| Crystal | Space group | Case | Method | Remark | Result |
|---|---|---|---|---|---|
| one Ir atom on free-standing pristine graphene | - | - | HSE06+rVV10 on r2SCAN+rVV10 geometries | the same calculation in r2SCAN+rVV10 missed its lab check | binding energy at the most stable site, relative to the free atom (positive = bound) 1.17 eV; energy of the transition state for crossing the sheet, with the free atom as zero 6.56 eV |
| individual Pb atom on a free-standing 1H-TaS2 membrane with a single-atom Ta vacancy | - | - | RPBE on rev-vdW-DF2 geometries | the same calculation in r2SCAN+rVV10 missed its lab check | binding energy at the most stable site, relative to the free atom (positive = bound) 4.03 eV; energy of the transition state for crossing the sheet, with the free atom as zero -2.90 eV; energy change from an adatom on the pristine sheet to the most stable site -1.03 eV; energy at the through-sheet saddle point with respect to an adatom on the defect-free sheet 0.10 eV |
| one W atom on free-standing graphene with a divacancy whose 4 rim atoms are replaced by N and O in turn | - | - | rev-vdW-DF2 on r2SCAN+rVV10 geometries | the same calculation in r2SCAN+rVV10 missed its lab check; a lower state that displaces an atom of the sheet isn't counted | binding energy at the most stable site, relative to the free atom (positive = bound) 6.05 eV; energy change from an adatom on the pristine sheet to the most stable site -5.37 eV |
| copper | Fm-3m | substitutional In-Pt pair (both on Cu sites), 108-site supercell, 4.41 Å apart, on lattice sites 4.37 Å apart, sharing 2 host neighbours | DFT (r2SCAN) | this method missed its lab check on indium's pairs in Cu and Ag | binding energy of the complex (positive if association is favoured) 0.012 eV |
| W/1H-WSe2 free-standing monolayer with a four-Se vacancy cluster made of two adjacent empty columns (one W atom) | - | - | rev-vdW-DF2 on r2SCAN+rVV10 geometries | the same calculation in r2SCAN+rVV10 missed its lab check | binding energy at the most stable site, relative to the free atom (positive = bound) 6.66 eV; energy of the transition state for crossing the sheet, with the free atom as zero -5.55 eV; energy change from an adatom on the pristine sheet to the most stable site -5.34 eV; energy at the through-sheet saddle point with respect to an adatom on the defect-free sheet -4.23 eV |
| individual Hf atom on a free-standing 1H-TaS2 membrane with a single-atom Ta vacancy | - | - | rev-vdW-DF2 | the same calculation in r2SCAN+rVV10 missed its lab check | binding energy at the most stable site, relative to the free atom (positive = bound) 12.58 eV; energy of the transition state for crossing the sheet, with the free atom as zero -8.71 eV; lowest-energy-site energy with respect to bulk hafnium -6.10 eV; saddle-point energy for Hf permeation through the sheet, relative to bulk Hf -2.22 eV; energy change from an adatom on the pristine sheet to the most stable site -5.42 eV; energy at the through-sheet saddle point with respect to an adatom on the defect-free sheet -1.55 eV |
| one Ir atom on free-standing pristine monolayer 1H-TaS2 | - | - | r2SCAN+rVV10 on rev-vdW-DF2 geometries | this method missed its lab check; noisy, as this method makes the sheet falsely magnetic | binding energy at the most stable site, relative to the free atom (positive = bound) 5.97 eV; energy of the transition state for crossing the sheet, with the free atom as zero -2.71 eV |
| Ir | Fm-3m | C-O pair (interstitial C and O off-centre on a vacant Ir site), 108-site supercell, 1.25 Å apart, sharing 3 host neighbours, C beside 3 Ir, O beside 12 Ir | PBEsol on rescaled r2SCAN geometries | not checked against measurements; may include binding to the vacancy beside O; the interaction reaches far, so further shells and periodic images may matter | binding energy of the complex (positive if association is favoured) 1.187 eV |
| Zn adatom on free-standing 1L 1H-WS2 with a WS6 nanopore (one W and all six S bonded to it absent) | - | - | RPBE on r2SCAN+rVV10 geometries | the same calculation in r2SCAN+rVV10 missed its lab check; the empty opening is metastable | binding energy at the most stable site, relative to the free atom (positive = bound) 3.41 eV; energy change from an adatom on the pristine sheet to the most stable site -3.54 eV |
| Zn single atom on pristine 1T-phase ZrS2 monolayer, free-standing | - | - | rev-vdW-DF2 on r2SCAN+rVV10 geometries | the same calculation in r2SCAN+rVV10 missed its lab check; may not be converged | binding energy at the most stable site, relative to the free atom (positive = bound) -0.05 eV; energy of the transition state for crossing the sheet, with the free atom as zero 2.54 eV |
| one Ag atom on free-standing monolayer 1H-WS2 with one W vacancy | - | - | rev-vdW-DF2 on r2SCAN+rVV10 geometries | the same calculation in r2SCAN+rVV10 missed its lab check | binding energy at the most stable site, relative to the free atom (positive = bound) 2.88 eV; energy of the transition state for crossing the sheet, with the free atom as zero -2.86 eV; energy change from an adatom on the pristine sheet to the most stable site -2.31 eV; energy at the through-sheet saddle point with respect to an adatom on the defect-free sheet -2.29 eV |
| single Ca atom on S-deficient freestanding monolayer 1H-MoS2, one S atom removed from the top surface | - | - | HSE06+rVV10 on r2SCAN+rVV10 geometries | the same calculation in r2SCAN+rVV10 missed its lab check | binding energy at the most stable site, relative to the free atom (positive = bound) 4.22 eV; energy change from an adatom on the pristine sheet to the most stable site -2.67 eV |
| single Ir atom on free-standing monolayer 1H-MoTe2 with one Te of the top layer substituted by O | - | - | r2SCAN+rVV10 | this method missed its lab check | binding energy at the most stable site, relative to the free atom (positive = bound) 5.03 eV; lowest-energy-site energy with respect to bulk iridium 2.55 eV; energy change from an adatom on the pristine sheet to the most stable site -1.59 eV |
| isolated lithium atom on a free-standing hexagonal BN monolayer with a single boron vacancy | - | - | RPBE on r2SCAN+rVV10 geometries | the same calculation in r2SCAN+rVV10 missed its lab check | binding energy at the most stable site, relative to the free atom (positive = bound) 4.93 eV; energy of the transition state for crossing the sheet, with the free atom as zero -3.48 eV; energy change from an adatom on the pristine sheet to the most stable site -5.00 eV; energy at the through-sheet saddle point with respect to an adatom on the defect-free sheet -3.55 eV |
| individual Au atom on a free-standing 1H-MoS2 membrane with a single-atom Mo vacancy | - | - | HSE06+rVV10 on r2SCAN+rVV10 geometries | the same calculation in r2SCAN+rVV10 missed its lab check | binding energy at the most stable site, relative to the free atom (positive = bound) 4.62 eV; energy of the transition state for crossing the sheet, with the free atom as zero -4.27 eV; energy change from an adatom on the pristine sheet to the most stable site -3.82 eV; energy at the through-sheet saddle point with respect to an adatom on the defect-free sheet -3.47 eV |
| one Nb atom on free-standing pristine monolayer 1H-MoTe2 | - | - | rev-vdW-DF2 on r2SCAN+rVV10 geometries | the same calculation in r2SCAN+rVV10 missed its lab check | binding energy at the most stable site, relative to the free atom (positive = bound) 5.65 eV |
| single Ru atom on freestanding pristine graphene | - | - | HSE06+rVV10 on r2SCAN+rVV10 geometries | the same calculation in r2SCAN+rVV10 missed its lab check | binding energy at the most stable site, relative to the free atom (positive = bound) 1.36 eV; energy of the transition state for crossing the sheet, with the free atom as zero 7.13 eV |
| W adatom on a free-standing GaSe monolayer containing a single top-layer Se vacancy | - | - | r2SCAN+rVV10 | this method missed its lab check | binding energy at the most stable site, relative to the free atom (positive = bound) 6.48 eV; energy of the transition state for crossing the sheet, with the free atom as zero -1.29 eV; lowest-energy-site energy with respect to bulk tungsten 1.88 eV; saddle-point energy for W permeation through the sheet, relative to bulk W 7.07 eV; energy change from an adatom on the pristine sheet to the most stable site -5.49 eV; energy at the through-sheet saddle point with respect to an adatom on the defect-free sheet -0.30 eV |
| isolated manganese atom on a free-standing hexagonal BN monolayer with a single boron vacancy | - | - | RPBE on r2SCAN+rVV10 geometries | the same calculation in r2SCAN+rVV10 missed its lab check | binding energy at the most stable site, relative to the free atom (positive = bound) 7.68 eV; energy of the transition state for crossing the sheet, with the free atom as zero -6.94 eV; energy change from an adatom on the pristine sheet to the most stable site -7.75 eV; energy at the through-sheet saddle point with respect to an adatom on the defect-free sheet -7.01 eV |
| Cr single atom on pristine 1T-phase PtS2 monolayer, free-standing | - | - | rev-vdW-DF2 on r2SCAN+rVV10 geometries | the same calculation in r2SCAN+rVV10 missed its lab check | binding energy at the most stable site, relative to the free atom (positive = bound) 3.02 eV; energy of the transition state for crossing the sheet, with the free atom as zero -0.83 eV |
| Ta adatom on free-standing 1L 1H-WSe2 with a WSe6 nanopore (one W and all six Se bonded to it absent) | - | - | rev-vdW-DF2 on r2SCAN+rVV10 geometries | the same calculation in r2SCAN+rVV10 missed its lab check; the empty opening is metastable | binding energy at the most stable site, relative to the free atom (positive = bound) 9.54 eV; energy change from an adatom on the pristine sheet to the most stable site -7.72 eV |
| one W atom on free-standing monolayer h-BN with a divacancy | - | - | rev-vdW-DF2 on r2SCAN+rVV10 geometries | the same calculation in r2SCAN+rVV10 missed its lab check | binding energy at the most stable site, relative to the free atom (positive = bound) 9.30 eV; energy of the transition state for crossing the sheet, with the free atom as zero -8.41 eV; energy change from an adatom on the pristine sheet to the most stable site -8.96 eV; energy at the through-sheet saddle point with respect to an adatom on the defect-free sheet -8.06 eV |
| Hf single atom on pristine 1T-phase PtSe2 monolayer, free-standing | - | - | RPBE on r2SCAN+rVV10 geometries | the same calculation in r2SCAN+rVV10 missed its lab check | binding energy at the most stable site, relative to the free atom (positive = bound) 6.90 eV |
| one Pd atom on a free-standing 1H-MoTe2 monolayer with a top-bottom Te vacancy pair at the closest possible separation | - | - | HSE06+rVV10 on r2SCAN+rVV10 geometries | the same calculation in r2SCAN+rVV10 missed its lab check | binding energy at the most stable site, relative to the free atom (positive = bound) 3.87 eV; energy of the transition state for crossing the sheet, with the free atom as zero -2.94 eV; energy change from an adatom on the pristine sheet to the most stable site -1.36 eV; energy at the through-sheet saddle point with respect to an adatom on the defect-free sheet -0.43 eV |